Simulation summary

We ran HSE06 on CaMg5Se6 (C2/m) (+0.8% biaxial strain in the (100) plane) and found that its conduction-band effective mass is 0.34 m_e.
We ran PBEsol on ZnHg₂PbTe₄ (R3m, no. 160) and found that its calculated minimum direct band gap is 0.266 eV.